Computed values

Within DFT-r2SCAN, cubic Mn6Hf2B (Fm-3m) is found to have a density of 9.328 g cm⁻³, an average distance from each atom to its closest neighbor of 2.236 angstrom, a cell length a of 7.919 angstrom and an avg. 1NN shell distance (Mn site) of 2.075 angstrom.
Within rev-vdW-DF2, rhombohedral Sb8S9 (R-3m) is found to have a V/N of 25.1 Å3/atom.
orthorhombic Ga4Ti2Hf (Immm) was studied in DFT-HSE06, where its V/N equals 16.4 Å3/atom.
Zn2Ga3AlIn2 (Immm) was studied in r2SCAN+SOC, where its V/N equals 18.8 Å3/atom.